Computed values

Within WC, CuLuO2 (space group P6_3/mmc) is found to have a volume of 14 Å³ per atom.

CsBaI3 (space group Cmcm) was studied in DFT-PBEsol, where its energy of formation equals -1.9 eV per atom.